| crystal | case | method | remark | quadrupole coupling C_Q of ¹⁷O [MHz] |
|---|---|---|---|---|
| amorphous InGaZnO4 of low density (5.24 g/cm³) | O atom (bonded to 2 In and 2 Zn at 2.02 to 2.23 Å), defect-free, quenched sample 4 | r2SCAN with semicore states | such values missed their lab check; a learned potential made the glass | 1.56 |